DFT results

At the r2SCAN+rVV10 level, a vacuum-separated HfO2 (010) slab containing 4 cation planes and constructed from the non-centrosymmetric orthorhombic structure (space group Pca2_1) (P ∥ c, 2 H2O(ads) per face, 26 Å² cell) (remark: not checked against measurements; sensitive to the arrangement of H; the k-mesh can miss a band edge) shows an electron affinity (from the bulk band edge, mean of both faces) of 2.25 eV.

At the one-shot HSE06 on r2SCAN+rVV10 orbitals and geometries level, a free-standing (-101) film of 8 cation layers cut from monoclinic (P21/c) ZrO2 (with 3 × (O replaced by NH) on each face per 35 Å² cell) (remark: not checked against measurements; sensitive to the arrangement of H; the k-mesh can miss a band edge) shows an electron affinity (from the bulk band edge, mean of both faces) of 0.89 eV.

At the r2SCAN+rVV10 level, a free-standing Hf0.5Zr0.5O2 slab (parent phase: tetragonal P42/nmc, orientation: (101), cation layers: 10) (indexed with a = 3.6 Å, b = 3.6 Å, c = 5.2 Å, alternating Hf/Zr layers, no adsorbates) (remark: not checked against measurements; the k-mesh can miss a band edge) shows an electron affinity (from the bulk band edge, mean of both faces) of 2.77 eV.

At the r2SCAN+rVV10 level, a free-standing (100) film of 10 cation layers cut from brookite (Pbca) TiO2 (indexed on a 9.2 × 5.4 × 5.1 Å cell, bare) (remark: not checked against measurements; the k-mesh can miss a band edge) shows an electron affinity (from the bulk band edge, mean of both faces) of 5.27 eV.